First-principles data

PBE predicts that fluorite-type cobalt disilicide (110) (Fm-3m) (3.8 Å thin film) has a density of states within about 0.2 eV of the Fermi level of 0.632 states/eV per atom.
PBEsol gives CsCl-type AlFe (110) (4.0 Å thin film) a density of states within about 0.2 eV of the Fermi level of 1.010 states/eV per atom, a spin polarisation near the Fermi level of -47.41 % and a largest spin moment on one atom of 2.069 μB.